Calculated properties

1. O-adsorbed Al(111) (θ = 1.2 O/nm², initially adsorbate-free surface), removal of one surface atom as AlO(g), periodic surface cell, 0.83 nm² in area: RPBE//r2SCAN+rVV10 (remark: not checked against measurements; an upper bound) lowest-energy removal cost among the sites examined, any ligands taken off the surface 5.09 eV
2. the gas-phase addition OsO4 + SiH4 → OsO2(SiH3O)(OH): ωB97M-V//ωB97X-D3(BJ) Eckart transmission coefficient for the highest-energy transition state at 100 °C 1.7, Eckart transmission coefficient for the highest-energy transition state at 200 °C 1.4, Eckart transmission coefficient for the highest-energy transition state at 300 °C 1.2, Eckart transmission coefficient for the highest-energy transition state at 400 °C 1.2
3. Al8Mo3 in C2/m, No. 12, molybdenum monovacancy (V_Mo), 2a sublattice of Mo, cell setting with β = 101°: r2SCAN + defect scattering theory (remark: not checked against measurements; only the initial slope, as a whole at.% may add far less; may not be converged with the cell's size) isotropic average of the dilute-limit defect resistivity per at.% 194 μΩ cm per at.%, a-axis residual resistivity per atomic percent in the dilute limit 155 μΩ cm per at.%, dρ_0,b/dc (c → 0) 316 μΩ cm per at.%, out-of-plane (c-axis) residual resistivity per at.%, dilute limit 120 μΩ cm per at.%
4. gaseous CuMe, name: methylcopper: r2SCAN-D4//ωB97X-D3(BJ) (remark: not checked against measurements) ionization energy without geometry relaxation 8.75 eV, adiabatic ionization potential 8.63 eV, E(neutral) − E(anion) with both at the neutral equilibrium geometry 0.50 eV, electron affinity (adiabatic) 0.52 eV, vertical photodetachment energy of the anion 0.57 eV
5. gaseous silicon tetrafluoride (SiF4), F atom (bonded to Si; one of 4 alike), in the isolated-molecule limit: r2SCAN on r2SCAN+rVV10 geometries Bader effective charge of fluorine in the ground state -0.82 e, net Bader charge of the core-ionized fluorine atom, core-hole charge included 0.03 e
6. amorphous WO3, OH coverage 4.1 nm⁻² (native WOx model), inhibitor layer of butylphosphonic acid (bound by BuPO3H2 + OH* → PC4H10O3* + H2O), A = 1.46 nm², θ = 0.7 molecules nm⁻²: r2SCAN+rVV10 (remark: one patch of a glass that a learned potential made) mean O–W bond distance between adsorbate and surface 1.95 Å, mean net Bader charge of the largest adsorbed fragment per molecule -0.55 e, inhibitor-induced change in the dipole moment of the cell, relative to the uninhibited surface, positive if its positive end points away from the surface 0.27 e Å
7. hydroxylated m-HfO2(-111) with terminal and bridging OH coverages of 2.3 and 2.3 nm⁻², C atom (bonded to 3 H and C) of intact adsorbed BuOH, 0.76 nm⁻² coverage: PBEsol ΔSCF on r2SCAN+rVV10 geometries (remark: its lab check passed, but had no case like this) C 1s core-electron binding energy (CEBE) from the adsorbate-free substrate's vacuum level on a scale anchored to one measured line 290.22 eV
8. one oxygen atom introduced into the amorphous Ta36Si14N50 structure, in one cell, at the most stable site, with nearby atoms Ta 2.10, Ta 2.12, Ta 2.13, N 2.36, Ta 2.42 Å away, without zero-point energy: DFT (r2SCAN) (remark: not checked against measurements; the glass itself settled at a site, which makes this unsure; a cell of the glass isn't fully settled; a learned potential made the glass) energy change per atom on dissolving from triplet O2 gas into the most stable site -4.02 eV